Calculated properties

At the r²SCAN+rVV10 level, molybdenum replacing chromium (6-fold site) in triclinic Cr$_{3}$AgO$_{8}$ (P$\bar{1}$) (1 out of 9) shows a substitution energy E$_{sub}$ of 0.98 eV.